First-principles data

| compound | symmetry | system | functional | result |
|---|---|---|---|---|
| ZnB2O4 | R-3 | - | r²SCAN+rVV10 | volume 8.4 Å³/atom |
| ThHfCN (10-14) surface | R3m | - | r2SCAN | surface energy 1.26 J/m2 |
| ordered In0.5Ga0.5As | P-42c | - | r2SCAN | bulk modulus 64 GPa |
| Sr3Al2P4 | C2/c | vanadium substituting for Al | r²SCAN, against HSE06's band edges | defect's donor level, below the conduction-band bottom 1.31 eV; defect's acceptor level, above the valence-band top 1.54 eV; defect's deepest level, from the nearer band edge 0.67 eV |